Calculated properties

When the Sc-Cu-Pt-Sn compound ScCuPtSn (space group F-43m) is calculated with OFR2, the mean density of states in a window of roughly ±0.2 eV centred on E_F is 0.356 states/eV per atom and the mean magnitude of the group velocity on the Fermi surface is 5.306 10⁵ m/s.
When the Ti-Ni-Cu compound TiNi4Cu (space group F-43m) is calculated with HISS, the volume is 11.5 Å³ per atom.
We ran GGA-PBEsol on SnSiO4 (space group Cmmm) and found that its modulus of rigidity (Hill average) is 128.6 GPa, its aggregate Young's modulus Y (VRH) is 327.8 GPa, its ν (Hill average) is 0.275, its polycrystalline longitudinal elastic wave velocity v_l is 8.397 km s⁻¹ and its polycrystalline transverse sound velocity is 4.679 km s⁻¹.
When TiZrWN3 (titanium zirconium tungsten nitride) (space group P-6) is calculated with r²SCAN, the formation energy from the elements is -1.24 eV/atom.